Calculations on HfAg2Zn (space group Fm-3m) with LDA yield a density of states within about 0.2 eV of the Fermi level of 0.373 states/eV per atom and a mean Fermi velocity of 6.206 10⁵ m/s.
With GGA-PBEsol, we obtain for LaPtP (space group P63/mmc) a density of states within about 0.2 eV of the Fermi level of 0.400 states/eV per atom, a shear modulus (Hill average) of 51.50 GPa, a Young's modulus (Hill average) of 136.1 GPa, an elastic constant C11 of 229.9 GPa, an elastic constant C12 of 117.8 GPa and an elastic constant C13 of 81.14 GPa.
With HSEsol+SOC, we obtain for AgGa3 (space group P4/mmm) a density of states within about 0.2 eV of the Fermi level of 0.285 states/eV per atom.
With mBEEF, we obtain for La4RuAu (space group Cmmm) a density of states within about 0.2 eV of the Fermi level of 1.148 states/eV per atom.